DFT results

## LiAg2Br3 (Cmmm)
WC results
average electron effective mass: 0.21 mₑ

## KO3Cl phase II (R3m)
r2SCAN+D3(BJ)-ATM results
average electron effective mass: 1.05 mₑ

## CdMg3SeTe2S (Pmm2)
DFT-LDA results
average electron effective mass: 0.18 mₑ

## CdInAlO4 (Imma, #74)
DFT (PBE) results
average electron effective mass: 0.21 mₑ

## W4SSe7 (Cm), sheet, 2 layers
r2SCAN+D3(BJ) results
average electron effective mass: 0.38 mₑ

## ScFeO3 (R32)
DFT (PBE) results
remark: not the ground state
average electron effective mass: 4.34 mₑ

## TiV2WO10 (Pmn2_1, #31)
DFT (PBEsol) results
remark: doubtful
average electron effective mass: 1.51 mₑ

## Hf3ZrSn4S16 (P2/m, #10)
DFT (PBEsol) results
remark: doubtful: the result may have an error that comes from the set-up or the analysis
average electron effective mass: 0.27 mₑ

## In9Ga3Se9TeS2 (P31m)
DFT-LDA results
remark: doubtful: the gap is so narrow that the bands may be inverted
average electron effective mass: 0.06 mₑ

## Sr2HfSnO6 (Pmna, #53)
DFT (PBE) results
average electron effective mass: 0.39 mₑ

## ZrSn2GeSi2N8 (Pm)
mBJ results
average electron effective mass: 0.38 mₑ

## YNbO4 (P21)
DFT (PBEsol) results
average electron effective mass: 1.54 mₑ